First-principles data

[DD-PBE0 on HSE06 geometries] beta-Si₃N₄, complex of the O interstitial and Al incorporated on the Si sublattice, charge +1, spin 1, about C1 symmetry, nucleus: N with 2 Si at 1.77 to 1.78 Å and 1 Al at 1.88 Å, with the most spin: ¹⁴N isotropic hyperfine coupling constant = 11.6 MHz, ¹⁴N anisotropic hyperfine constant b (A∥ = a + 2b) = 16.5 MHz, quadrupolar coupling constant C_Q for nitrogen-14 = 3.71 MHz, atomic spin population (Voronoi partitioning) = 0.663 electrons
[HSE06] hexagonal GaN, complex of the F interstitial and the Ga vacancy, charge +1, spin 3/2, about C3v symmetry, nucleus: N with 3 Ga at 1.92 to 1.93 Å, with the most spin, mean of 3 alike (remark: a state with opposed spins is lower; the ground state is unsure): ¹⁴N isotropic hyperfine coupling constant = 11.8 MHz, ¹⁴N anisotropic hyperfine constant b (A∥ = a + 2b) = 13.4 MHz, quadrupolar coupling constant C_Q for nitrogen-14 = 4.37 MHz, EFG asymmetry parameter η = 0.03, atomic spin population (Voronoi partitioning) = 0.873 electrons, site-projected net spin of s character (PAW sphere) = 0.024 electrons